crystal  symmetry  functional  lowest ω_opt(Γ) (< 0 if imaginary) [cm^-1]
tetragonal ordered Sc0.5Al0.5N  P4/mmm  DFT-PBEsol  191.9